| Crystal | Symmetry | experiment | Method | Remark | Formation energy [eV per atom] |
|---|---|---|---|---|---|
| cubic BiInMg | F4̄3m, No. 216 | - | PBEsol | - | -0.08 |
| tetragonal GaIn₂SeTe₂ | I4mm, No. 107 | - | SevenNet-0 (machine-learned potential) | - | -0.31 |
| orthorhombic Cd₃PbSe₂Te₂ | Amm2, No. 38 | - | PET-OMat-S (machine-learned potential) | - | -0.47 |
| Be2Zn3SSe4 | Cm | - | r²SCAN+SOC | doubtful: it includes the strain energy of another functional's geometry | -0.89 |
| orthorhombic CoGe₄Mo | Pmc2₁, No. 26 | - | PBEsol | - | -0.15 |
| trigonal Pb₃S₂Se₄Sn₃ | P3̄m1, No. 164 | - | PET-OMAD-S (machine-learned potential) | - | -0.49 |
| cubic Cu₄PdPt₃ | Im3̄m, No. 229 | - | r²SCAN+SOC | - | -0.12 |
| trigonal Ni₇PtSn₈ | P3̄m1, No. 164 | - | HSE06 | doubtful: it includes the strain energy of another functional's geometry | -0.33 |
| orthorhombic BiIn₃S₂SeTe₃ | Imm2, No. 44 | - | PBEsol | - | -0.20 |
| rhombohedral H₈Hf₃Se₄Zr | R3m, No. 160 | - | HSE06 | - | -0.88 |
| Ti2CdAu | P21/m | - | r²SCAN | - | -0.24 |
| monoclinic Ac₂BiLi₄Rb₂Sb₃ | Cm, No. 8 | - | PBEsol | - | -0.77 |
| trigonal AuPdSbSn | P3m1, No. 156 | - | HSE06 | doubtful: it includes the strain energy of another functional's geometry | -0.36 |
| triclinic BaSn₂Te₃ | P1̄, No. 2 | - | SG4 | doubtful: it includes the strain energy of another functional's geometry | -0.72 |
| monoclinic CHf₄NZr₄ | C2/m, No. 12 | - | LDA | doubtful: it includes the strain energy of another functional's geometry | -0.66 |
| 1T-S₂Ti | - | formation enthalpy = -407.1 kJ/mol, or -1.4064 eV/atom (A (low-temperature solid), 298 K) | r²SCAN+D3(BJ) | - | -1.58 |